DFT results

compound & symmetry & experiment & method & result \\
\hline
C₂₆H₃₂N₂O₂ & P1 & - & r2SCAN+rVV10 & average net Bader charge per C atom 0.16 e; average net Bader charge per H atom 0.02 e; average net Bader charge per O atom -1.17 e; average net Bader charge per N atom -1.29 e \\
NbFeB2 & Pnma & - & DFT-r2SCAN & elastic tensor component C44 214 GPa; elastic tensor component C55 152 GPa; elastic tensor component C66 216 GPa \\
Tl₂PaPuSe₄ & P2/m & - & r2SCAN+rVV10 & mean Bader basin volume V_Bader of Tl 31.0 Å3; mean Bader basin volume V_Bader of Pa 22.1 Å3; mean Bader basin volume V_Bader of Pu 22.3 Å3; mean Bader basin volume V_Bader of Se 32.5 Å3 \\
LaY2Mg3Pt3 & Amm2 & - & DFT-r2SCAN & ε1 at 633 nm -3.0; imaginary part of the dielectric constant at a wavelength of 633 nm 19 \\
KHgSbS₃ & C2/c & - & r2SCAN+rVV10 & E(VB) − E(VB−1) 0.02 eV \\
KPbLaBr₆ & P-31c & - & r2SCAN+rVV10 & n-type DOS effective mass 35 mₑ; effective density of states for electrons at T = 300 K 5.2e+21 per cm³; gap to the next-higher conduction band 0.00 eV; mh 9.1 mₑ; hole DOS effective mass 13 mₑ; NV (300 K) 1.1e+21 per cm³ \\
Ca₂Ni₁₆Ga & R3m & - & DFT-r2SCAN & average volume per atom 12.5 A^3/atom \\
CaY₂Se₄ & Imma & - & r2SCAN with spin–orbit coupling & split-off energy Δso 0.40 eV; spin splitting ΔEVB 0.00 meV; linear-in-k valence-band spin-splitting parameter 0.00 eV Å; conduction-band spin splitting 0.00 meV; conduction-band spin-splitting coefficient α 0.00 eV Å \\
AgGaO(SO4) & C2/c & - & DFT-r2SCAN & first-neighbor distance r(S–O) 1.48 Å; first-neighbor distance r(Ga–O) 1.79 Å; first-neighbor distance r(Ag–O) 2.30 Å \\
Mg8AgAu2 & C2/m & - & DFT-r2SCAN & E_f -0.27 eV/atom \\
K2TiTeO6 & R3 & - & DFT-r2SCAN & average volume per atom 14.7 A^3/atom \\
ErAu₂ & I4/mmm & - & DFT-r2SCAN & density of states at the Fermi level with spin-orbit coupling 0.33 per eV per atom \\
Y4Ni3Ir & Pmm2 & - & DFT-r2SCAN & Ni–Ni nearest-neighbor distance 2.44 Å; first-neighbor distance r(Ni–Ir) 2.57 Å; first-neighbor distance r(Y–Ni) 2.87 Å; first-neighbor distance r(Y–Ir) 2.90 Å \\
Ba₂YS₃ & P-3m1 & - & r2SCAN+rVV10 & visible light transmittance of a 10 nm film 95 %; spectral extent of optical hyperbolicity 0.11 eV; mean imaginary dielectric constant ε₂ due to interband transitions at wavelengths of 800 to 2500 nm 7.4 \\
CsRbKH₃ & P2₁/m & - & DFT-HSE06 & calculated direct band gap 3.81 eV; calculated electronic band gap Eg with SOC included 3.81 eV \\
Cs₂HgGeTe₄ & I-42m & - & r2SCAN+rVV10 & E_above_hull 1 meV/atom; E_coh 2.71 eV/atom; density 5.76 g/cm^3; formation energy E_f calculated with spin–orbit coupling (SOC) -0.665 eV/atom \\
TiMnRhPt & F-43m & - & DFT-r2SCAN & magnetic moment per atom 1.34 Bohr magnetons per atom \\
VNiAl2 & P4/mmm & - & DFT-r2SCAN & magnitude of the Ni quadrupole coupling constant 5.85 MHz; highest pure quadrupole resonance frequency of nickel 2.93 MHz; electric field gradient Vzz at Al -0.84 ×10²¹ V/m²; electric field gradient asymmetry η at the aluminum nucleus 0.00; magnitude of the Al quadrupole coupling constant 2.98 MHz; highest pure quadrupole resonance frequency of aluminum 0.895 MHz \\
anti-rutile Ti₂N & - & density 4.913 g/cm³ (X-ray density) & DFT-r2SCAN & shear elastic modulus 123 GPa; Young's modulus 310 GPa; transverse contraction ratio 0.26; density 4.95 g/cm^3; hydrostatic bulk modulus 216 GPa; elastic anisotropy index Aᵁ 1.2 \\
ZnCrRhO₄ & Imma & - & r2SCAN+U & number of electrons in occupied 2p states per O atom 5.1; VBM-referenced center of mass of the occupied O 2p partial DOS -4.71 eV \\
Ra₃Gd₂MoO₉ & P-3m1 & - & DFT-r2SCAN & absolute difference between majority- and minority-spin VBM energies 0.43 eV; fully spin-polarised energy range at the bottom of the conduction band 0.05 eV \\
Sc4BS3 & Cmmm & - & DFT-r2SCAN & reflectance at 450 nm 29 %; reflectance at 550 nm 34 %; reflectance at 633 nm 36 %; reflectance at 650 nm 37 % \\
ScVNi₂Sn₂ & Pmn2₁ & - & DFT-r2SCAN & elastic tensor component C44 65.9 GPa; elastic tensor component C55 62.4 GPa; elastic tensor component C66 73.7 GPa \\
AgCdO₂ & C2/m & - & r2SCAN with spin–orbit coupling & spin splitting ΔEVB 0.00 meV; linear-in-k valence-band spin-splitting parameter 0.00 eV Å; conduction-band spin splitting 0.00 meV; conduction-band spin-splitting coefficient α 0.00 eV Å \\